Computed values

formula & space group & functional & remark & result \\
\hline
C12H16NiO2Se8 & P-1, no. 2 & HSE06+D3(BJ) & doubtful: it relaxed to a cell whose proportions differ from the given one's by over 8% & formation energy -0.02 eV per atom \\
MnS2 & P42/mnm & PBEsol+DMFT & - & largest persistent d-electron local moment in the paramagnet 2.846 Bohr magnetons; largest instantaneous d-electron local moment 3.151 Bohr magnetons \\
Cs3RbSe2 & Ibam & r²SCAN & - & formation energy -1.28 eV per atom \\
Ta4Ir5Bi5 & I-4 & MACE-MPA-0+D3(BJ) (machine-learned potential) & - & elastic tensor component C44 18.01 GPa; Voigt-Reuss-Hill Poisson ratio ν_VRH 0.438; longitudinal sound velocity vl (polycrystalline) 3.013 km/s; transverse elastic wave velocity in the polycrystal 1.002 km/s; θD from elastic constants 120.9 K \\
Mn3Cu2IrSi6 & C2/m, no. 12 & r2SCAN+rVV10 & - & formation energy -0.05 eV per atom \\
dicobalt silicide (Co2Si) & Fm-3m, no. 225 & AM05 & - & N(E) within ~0.2 eV of EF 1.418 states/eV per atom; ⟨vF⟩ 3.022 10⁵ m/s; spin polarisation in the vicinity of the Fermi level -42.01 %; maximum local spin moment 0.300 Bohr magnetons \\
Pb2SnSSe2 & P-3m1, no. 164 & LDA & doubtful: it includes the strain energy of another functional's geometry & formation energy -0.50 eV per atom \\
YGaF6 & Fm-3m, no. 225 & SevenNet-0 (machine-learned potential) & - & B0 93 GPa \\